Simulation summary

Task: estimate the DFT-LDA result for V5C2N3 [R-3m] (under 8 GPa pressure).
Answer: average DOS within approximately ±0.2 eV of the Fermi level 0.595 states/eV per atom

Task: estimate the AM05 result for MoW2Nb [P2/m] ((001) biaxial strain, ε = +2%).
Answer: average DOS within approximately ±0.2 eV of the Fermi level 0.425 states/eV per atom, average electron speed at the Fermi level 7.663 10⁵ m/s, strain energy Es 17.25 meV per atom and mean in-plane stress (negative in compression) 8.600 GPa

Task: estimate the DFT (PBEsol) result for PbGaTi6 [P-6m2] (+3% strain along the [11-20] axis, no transverse cell relaxation) (remark: doubtful).
Answer: average DOS within approximately ±0.2 eV of the Fermi level 0.968 states/eV per atom

Task: estimate the DFT (PBE) result for MnP-type vanadium arsenide.
Answer: average DOS within approximately ±0.2 eV of the Fermi level 0.612 states/eV per atom

Q: What does DFT (PBEsol) give for InCdTeSe [P4/mmm] (under uniaxial strain of +3% in the [110] direction)?
A: The average DOS within approximately ±0.2 eV of the Fermi level is 0.226 states/eV per atom, the average electron speed at the Fermi level is 11.35 10⁵ m/s, the strain energy Es is 5.733 meV per atom and the uniaxial tensile stress (negative in compression) is 2.401 GPa.

Q: What does PBE+D3(BJ) give for WTaSe4 [P-6m2]?
A: The average DOS within approximately ±0.2 eV of the Fermi level is 0.431 states/eV per atom, the Drude ħω_p (rms average over x, y and z) is 2.020 eV, the ab-plane unscreened plasma frequency is 2.402 eV, the c-axis unscreened plasma energy is 0.838 eV, the directionally averaged resistivity–mean free path product is 32.09 10⁻¹⁶ Ω m² and the (ρλ)_ab is 22.43 10⁻¹⁶ Ω m².

Task: estimate the r2SCAN meta-GGA result for Nb2TaHf2C5 [C2/m] (shear strain of +1.12% between the [100] and [010] directions).
Answer: average DOS within approximately ±0.2 eV of the Fermi level 0.305 states/eV per atom, strain energy Es 1.099 meV per atom and shear component of the stress tensor 2.717 GPa

Q: What does DFT (PBEsol) give for GaIn2As2Sb [P3m1] (shear strain of +1.8% between the [1-100] and [0001] directions)?
A: The average DOS within approximately ±0.2 eV of the Fermi level is 0.062 states/eV per atom, the strain energy Es is 0.647 meV per atom and the shear component of the stress tensor is 0.406 GPa.